Computed values

A sheet of Sn2GeSSe5 was studied in GGA-PBEsol, where its computed width of the largest electronic gap close to E$_F$ equals 0.455 eV and its computed energy gap between occupied and unoccupied states equals 0.455 eV.
Within GGA-PBEsol, a germanium-on-silicon substitution (4-fold site) in CoNiSi$_4$ (R$\bar{3}$m) (1 in 16) is found to have a substitution energy of 0.63 eV.
Al$_3$InSb$_4$ (P$\bar{4}$3m) was studied in HSE06@PBE, where its computed electronic band gap equals 1.46 eV.
A neutral cobalt monovacancy in ScCoTe (P$\bar{4}$3m) (24-atom cell, from the pure elements) was studied in WC (remark: doubtful: it includes the strain energy of another functional's geometry), where its defect formation energy equals 0.09 eV.
the (11$\bar{2}$0) Y$_2$GaInN$_4$ surface (R$\bar{3}$m) (8.4 Å film) was studied in r²SCAN, where its avg. NN distance r$_{NN}$ equals 2.127 Å, its film thickness t from the outermost nuclear positions equals 7.065 Å and its shortest interatomic distance d$_{min}$ equals 1.966 Å.
Within GGA-PBEsol, the (11-20) surface of InAlPSb (R3m) (4.2 Å film) is found to have an E$_{vac}$ − E$_{VBM}$ of 5.37 eV.
the (100) In$_2$GaAs$_3$ surface (I$\bar{4}$m2) (8.3 Å film) was studied in LAK, where its computed smallest direct gap equals 1.415 eV.
A chlorine-on-sulfur substitution (site 3 of 4) in WMo$_3$S$_4$Te$_4$ (P3m1) (1 in 16) was studied in r²SCAN, where its computed energy gap between occupied and unoccupied states equals 0.000 eV.